Within r2SCAN+rVV10, BeCdGe₂P₄ in I-4 is found to have a lattice thermal conductivity along the most conductive direction at 300 K (BTE, r2SCAN) of 21.68 W m-1 K-1.